First-principles data

crystal & symmetry & theory & remark & magnetic moment [μB per atom] \\
\hline
Na$_{2}$PbSnO$_{3}$ & R3, #146 & DFT (r2SCAN) & - & 0.00 \\
IrAsSe & P2$_{1}$3, #198 & DFT (r2SCAN) & - & 0.00 \\
LiH & P4$_{2}$/mnm, #136 & DFT (r2SCAN) & - & 0.00 \\
Sr$_{2}$AgPI$_{2}$ & P$\bar{3}$m1, #164 & r2SCAN+rVV10 & - & 0.00 \\
ReBe$_{5}$ & F$\bar{4}$3m, #216 & DFT (r2SCAN) & - & 0.00 \\
AgAuCl$_{4}$ & I4/mcm, #140 & r2SCAN+rVV10 & - & 0.00 \\
Li$_{8}$BaZn & P$\bar{6}$, #174 & DFT (PBEsol) & - & 0.00 \\
TiWB$_{2}$O$_{8}$ & I$\bar{4}$m2, #119 & DFT (r2SCAN) & - & 0.00 \\
Si$_{3}$(BO$_{3}$)$_{4}$ & I$\bar{4}$3d, #220 & DFT (r2SCAN) & - & 0.00 \\
Na3B7O12 & P-1 & DFT (r2SCAN) & - & 0.00 \\
delafossite CuAlO2 & R-3m & r2SCAN+rVV10 & - & 0.00 \\
DyCu4In & F-43m & DFT (r2SCAN) & 4f moments left out & 0.00 \\
ZrOSe & P2$_{1}$3, #198 & r2SCAN+rVV10 & - & 0.00 \\
VFeSb & F-43m & DFT (PBEsol) & - & 0.00 \\
Cs$_{2}$(ClO$_{4}$)Br & I$\bar{4}$2m, #121 & DFT (r2SCAN) & - & 0.00 \\
La$_{2}$MgGe$_{2}$ & P4/mbm, #127 & r2SCAN+rVV10 & - & 0.00 \\
Na2PtIn & F-43m & DFT (r2SCAN) & - & 0.00 \\
KTlTe$_{3}$ & Cc, #9 & r2SCAN+rVV10 & - & 0.00 \\
Li$_{2}$ZnGe & F$\bar{4}$3m, #216 & DFT (r2SCAN) & - & 0.00 \\
NaCuZnTe$_{2}$ & P3m1, #156 & r2SCAN+rVV10 & - & 0.00 \\
Rb13S2 & R-3 & DFT (r2SCAN) & - & 0.00 \\
LiCa2Tl & Fm-3m & DFT (r2SCAN) & - & 0.00 \\
TlCu$_{6}$S$_{4}$ & I4/mmm, #139 & DFT (r2SCAN) & - & 0.00 \\
BiBr$_{2}$Cl & Cmcm, #63 & HSE06+D3 & - & 0.00 \\